Calculated properties

compound, system, theory, remark, "defect segregation energy, E_seg, from the TiSi₂ bulk to the boundary (negative for attraction) [eV]"
diffusion of the interstitial C along the coincidence interface of C54 TiSi2(001) with Ta-terminated WC-type TaN(0001), "matched at 7:19 surface cells, rotated by 4.2°, TaN strained by -1.2% and -1.8%, with a the shortest axis and c the longest", RPBE, the same calculation in r2SCAN missed its lab check; an idealized interface; not relaxed in its magnetic state, -2.14
diffusion of the pair of substitutional Sb and a vacancy on Si sites along the (113) twin boundary in C54 TiSi2, with a the shortest axis and c the longest, RPBE, not checked against measurements, -2.33